Computed values

We ran HSE06 hybrid DFT on AuLi₃Te₂ in Pn3̄m and found that its calculated band gap is 0.00 eV.
We ran r2SCAN meta-GGA on NASICON-type NaTi₂As₃O₁₂ and found that its calculated band gap is 3.00 eV.
We ran HSE06 hybrid DFT on AgP₂ in P2₁/c and found that its calculated band gap is 1.23 eV.
We ran r2SCAN meta-GGA on InYCs₂F₆ in Fm3̄m and found that its calculated band gap is 4.12 eV.
We ran HSE06 hybrid DFT on RhK₃H₆F₁₂ in R3̄ and found that its calculated band gap is 4.90 eV.
When wulfenite (MoPbO₄) (start: r²SCAN) is calculated with GW (G₀W₀@r2SCAN), the calculated band gap is 4.17 eV.
When tetragonal BaCN₂ is calculated with HSE06 hybrid DFT, the calculated band gap is 3.86 eV.
We ran HSE06 hybrid DFT on ZnAl2S4 in Fd-3m and found that its calculated band gap is 3.43 eV. Measurements on it find a band gap of 3.42 eV (spinel).
When spinel In₂CdO₄ is calculated with HSE06 hybrid DFT, the calculated band gap is 2.53 eV.
When tetragonal KN₃ is calculated with HSE06 hybrid DFT, the calculated band gap is 5.52 eV.
When BiBrF₂ in P3̄m1 is calculated with HSE06 hybrid DFT, the calculated band gap is 2.82 eV.
We ran HSE06 hybrid DFT on Al₂CuSbSe₂ in Cmc2₁ and found that its calculated band gap is 1.25 eV.
When LiF in P6₃/mmc is calculated with r2SCAN meta-GGA, the calculated band gap is 10.18 eV. When LiF (rock salt, Fm-3m) is measured, the band gap is 13.7 eV (mostly low-temperature values).
When CTGS (TaGa₃Ca₃Si₂O₁₄) is calculated with an optimally tuned hybrid with spin-orbit coupling, the calculated band gap is 7.40 eV.
We ran r2SCAN meta-GGA on GaMgCa in P6̄2m and found that its calculated band gap is 0.00 eV.
We ran HSE06 hybrid DFT on V₂AlCoO₈ in P2 and found that its calculated band gap is 2.26 eV.